formula  method  remark  energy change on exchange with a surface atom [eV]
single adatom of Cu on Al(111) with one quarter of its top-layer sites taken by Ge  r2SCAN+rVV10  the adatom is metastable, as it's lower once it enters or rearranges the surface; the added element's arrangement is assumed  -1.178